| crystal | symmetry | functional | θD from elastic constants [K] |
|---|---|---|---|
| BaSrSbBr | R3m | DFT (PBEsol) | 164.1 |